When a (100) slab of TiCu2 intermetallic [Cmcm, #63] (11.8 Å film) is calculated with HISS, the density of states within about 0.4 eV of the Fermi level is 0.600 states/eV per atom.
We ran DFT-PBEsol on the hafnium niobium nitride HfNbN2 [Pbcm, #57] and found that its density of states within about 0.4 eV of the Fermi level is 0.308 states/eV per atom, its shear modulus (Hill average) is 177.6 GPa, its Young's modulus (Hill average) is 446.3 GPa, its Poisson's ratio (Hill average) is 0.256, its longitudinal speed of sound in a polycrystal is 6.900 km/s and its transverse speed of sound in a polycrystal is 3.949 km/s.
We ran DFT (r2SCAN) on Cu substituting for Ag (next to 10 Ag and 2 Sn) in Ag5Sn [R32] (1 in 20) and found that its density of states within about 0.4 eV of the Fermi level is 0.271 states/eV per atom.
When CaC6 [P63/mmc] is calculated with DFT (LDA), the density of states within about 0.4 eV of the Fermi level is 0.213 states/eV per atom.
We ran BEEF-vdW on a neutral Al-on-Nb antisite (next to 1 Al, 3 Nb and 12 V) in Nb3V8Al [P3m1] (36-atom cell) and found that its density of states within about 0.4 eV of the Fermi level is 1.207 states/eV per atom.
When RuNi5Cu2 intermetallic [Immm, #71] is calculated with DFT-PBEsol, the density of states within about 0.4 eV of the Fermi level is 1.471 states/eV per atom, the spin polarisation near the Fermi level is -13.89 % and the largest spin moment on one atom is 0.430 μB.
We ran DFT (r2SCAN) on AlB2-type niobium diboride and found that its density of states within about 0.4 eV of the Fermi level is 0.316 states/eV per atom.
We ran DFT-PBEsol on Zn substituting for Ag in Y2PdAg [Fm-3m] (1 in 8) and found that its density of states within about 0.4 eV of the Fermi level is 0.708 states/eV per atom.
We ran r2SCAN-L on a neutral N vacancy (next to 6 Ta) in Ta5Nb3C2N2 [P3m1] (48-atom cell) and found that its density of states within about 0.4 eV of the Fermi level is 0.464 states/eV per atom.
We ran DFT (r2SCAN) on a neutral Al vacancy in Ta2WAl [P4/mmm] (32-atom cell) and found that its density of states within about 0.4 eV of the Fermi level is 0.577 states/eV per atom.
When Ag replacing In (Ag_In) in Ca2Zn3In intermetallic [Cm, #8] (1 in 4) is calculated with r2SCAN+SOC, the density of states within about 0.4 eV of the Fermi level is 0.471 states/eV per atom.
When a neutral Sn interstitial (Sn_i) in ZnSn2 intermetallic [Fm-3m, #225] (24-atom cell) is calculated with DFT-PBEsol (remark: doubtful), the density of states within about 0.4 eV of the Fermi level is 0.472 states/eV per atom.
We ran DFT (r2SCAN) on Bi replacing Pt (Bi_Pt) in fluorite-type platinum dialuminide [Fm-3m, #225] (1 in 16) and found that its density of states within about 0.4 eV of the Fermi level is 0.347 states/eV per atom.
When Sb replacing Bi (Sb_Bi) in La5Cu2Bi intermetallic [I4/mcm, #140] (1 in 4) is calculated with optB88-vdW, the density of states within about 0.4 eV of the Fermi level is 1.200 states/eV per atom.
We ran HISS on ordered HfSb0.5As0.25P0.25 [P-3m1, #164] (remark: doubtful) and found that its density of states within about 0.4 eV of the Fermi level is 0.189 states/eV per atom.
We ran MS2 on the zirconium palladium aluminum germanide Zr3PdAl3Ge2 [P31m, #157] and found that its density of states within about 0.4 eV of the Fermi level is 0.639 states/eV per atom.